WTe₂ [Pmn2₁, no. 31]; DFT (LDA) (remark: doubtful: it includes the strain energy of another functional's geometry); enthalpy of formation -0.06 eV/atom [expt.: formation enthalpy = -38 kJ/mol (single crystal, 298.15 K, fluorine combustion calorimetry)]
SrFeRhAs2 [I-4m2]; PET-OMat-S (machine-learned potential); enthalpy of formation -0.66 eV/atom